Calculated properties

Q: What does BEEF-vdW give for a Sn-for-Nb substitution in cubic Laves phase NbCr2 (substitution level 1/8)?
A: The D(E) averaged from about 0.4 eV below to about 0.4 eV above E_F is 1.013 states/eV per atom.

Task: estimate the LDA result for the (0001) surface of Ag8Cu (#148) (20.8 Å thick).
Answer: computed energy band gap 0.00 eV

Q: What does HSE06 give for the (110) surface of CaYAuGe (F-43m) (10.1 Å film) (remark: doubtful: it includes the strain energy of another functional's geometry)?
A: The specific surface energy is 0.79 J m⁻².

Task: estimate the HSE06 result for a thin (001)-oriented layer of HfNb6Mo2 (≈9-Å-thick layer with the outermost Nb substituted by Ta, indices in the ordered crystal's lattice basis).
Answer: work function Φ 3.71 eV

In the lab, bulk SnS (orthorhombic, Pnma) shows a smallest direct gap of 1.3 eV.
Q: What does optB86b-vdW give for the (001) surface of tin(II) sulfide (#129) (11.5 Å thick)?
A: The computed minimum vertical band gap is 1.018 eV.

Q: What does r²SCAN give for Ga substituting for Au (next to 4 In and 4 Sb) in Au3In3BiSb2 (P3m1) (1 in 12) (remark: doubtful)?
A: The D(E) averaged from about 0.4 eV below to about 0.4 eV above E_F is 0.362 states/eV per atom.

Task: estimate the HSEsol result for a thin (110)-oriented layer of Mg3RhCu2 (~9 Å thick).
Answer: work function Φ 3.97 eV

Q: What does r²SCAN give for the (10-10) surface of AuCu5 (#189) (15.6 Å thick)?
A: The nearest-neighbor distance averaged over all atoms is 2.521 Å, the film thickness (nucleus to nucleus) is 14.15 Å and the smallest interatomic separation is 2.416 Å.

Q: What does r²SCAN give for In substituting for Hg in MnHgTe2 (R-3m) (1 in 7) (remark: doubtful: it relaxed to a cell whose proportions differ from the given one's by over 8%)?
A: The ΔE_sub is -0.59 eV.

Task: estimate the LDA result for Pd2Au3Sn2 (#12).
Answer: D(E) averaged from about 0.2 eV below to about 0.2 eV above E_F 0.280 states/eV per atom

Q: What does PBEsol give for La2Pt4AlSi3 (#21)?
A: The D(E) averaged from about 0.4 eV below to about 0.4 eV above E_F is 0.557 states/eV per atom.

Task: estimate the r²SCAN result for a Na-for-Hf substitution in Co2HfSi2 (#139) (substitution level 1/5).
Answer: ΔE_sub 2.66 eV

Task: estimate the HSE06 result for a neutral missing W atom (next to 6 Se) in TaW3Se6Te2 (#187) (36-atom cell, μ_i = μ_i(pure element)) (remark: doubtful: it includes the strain energy of another functional's geometry).
Answer: formation energy 5.44 eV

Task: estimate the r²SCAN result for a neutral missing Cu atom (site 2 of 3) in RuCu3Al4 (#123) (supercell size: 32 atoms).
Answer: mean outward relaxation of the nearest neighbours around the defect -0.112 Å and greatest distance moved by any host atom 0.116 Å

Task: estimate the r²SCAN result for a Ge-for-Mg substitution in trirutile magnesium ditantalate (substitution level 1/4).
Answer: ΔE_sub 5.42 eV

Q: What does r²SCAN give for a neutral missing Co atom in CoAl5 (#140) (24-atom cell, Al-rich growth conditions)?
A: The formation energy is 1.38 eV.

Task: estimate the r2SCAN+rVV10 result for the (001) surface of CdHg2SeO6 (P-1) (13.9 Å film).
Answer: ionization potential (IP) 7.59 eV

Q: What does PBEsol give for a Sc-for-Ti substitution in TiCo2Pt (#131) (substitution level 1/8)?
A: The cell length a is 3.682 Å, the length of lattice vector c is 7.407 Å, the average distance from the dopant site to its 12 nearest neighbors is 2.655 Å and the atomic volume change ΔΩ/Ω_0 is 1.134 %.

Q: What does GLLB-SC give for an atomically thin sheet of SnZrBr6 (#12) (2-layer stack)?
A: The computed minimum vertical band gap is 3.150 eV.

Task: estimate the optB88-vdW result for a Ge-for-Si substitution (site 1 of 2) in TaSiC2 (#8) (substitution level 1/12).
Answer: D(E) averaged from about 0.4 eV below to about 0.4 eV above E_F 0.320 states/eV per atom

Task: estimate the r²SCAN result for a Ta-for-Ag substitution (site 2 of 2) in silver tetrathioarsenate (#31) (substitution level 1/12).
Answer: computed largest energy gap near the Fermi level 0.767 eV and computed gap between the highest occupied and lowest unoccupied levels 0.275 eV

Task: estimate the r²SCAN result for HfZr3Mn4Rh4Ge4 (P-43m).
Answer: effective mass of electrons 1.88 mₑ

Task: estimate the r2SCAN+rVV10 result for a Pd-for-Pt substitution in Ba6PtAs2 (#2) (substitution level 1/4).
Answer: D(E) averaged from about 0.4 eV below to about 0.4 eV above E_F 0.647 states/eV per atom

Q: What does r²SCAN give for TaCoAl5 (#123)?
A: The D(E) averaged from about 0.4 eV below to about 0.4 eV above E_F is 0.436 states/eV per atom.

Q: What does HSE06 give for the (11-20) surface of Zr3C2 (#166) (9.9 Å thick)?
A: The work function Φ is 2.97 eV.

Task: estimate the HSE06 result for Sn5SiN8 (#6) (remark: doubtful).
Answer: harmonic average of the effective mass of holes over crystal directions 1.681 mₑ

Task: estimate the HISS result for a neutral Ge vacancy (next to 4 Sn) in Sn2GeSi (Cm) (24-atom cell).
Answer: D(E) averaged from about 0.4 eV below to about 0.4 eV above E_F 0.146 states/eV per atom

Q: What does HISS give for a neutral Ge self-interstitial in Au4GeBi2 (#11) (supercell size: 28 atoms)?
A: The D(E) averaged from about 0.4 eV below to about 0.4 eV above E_F is 0.304 states/eV per atom.

Q: What does HSE06 give for the (110) surface of Ta5Pd (P4/mmm) (4.6 Å film)?
A: The D(E) averaged from about 0.2 eV below to about 0.2 eV above E_F is 0.781 states/eV per atom.

Task: estimate the HSE06 result for the (100) surface of MgLaCuGa2 (#119) (6.4 Å thick).
Answer: D(E) averaged from about 0.2 eV below to about 0.2 eV above E_F 0.535 states/eV per atom

Task: estimate the HSE03 result for MgZn2Se3 (#119).
Answer: effective mass of electrons 0.15 mₑ

Task: estimate the r²SCAN result for O substituting for N (site 3 of 5) in Nb5V3C3N5 (P3m1) (5% O).
Answer: D(E) averaged from about 0.4 eV below to about 0.4 eV above E_F 0.468 states/eV per atom